Calculated properties

compound	space group	theory	result
tetragonal Fe2Pd3	I4/mmm	PET-OMat-S (machine-learned potential)	c11 144.2 GPa; c12 183.1 GPa; c13 144.7 GPa; c33 182.5 GPa; c44 74.99 GPa
cubic MnPtAlSn	F-43m	PET-OMat-S (machine-learned potential)	c11 61.45 GPa; c12 108.1 GPa; c44 25.29 GPa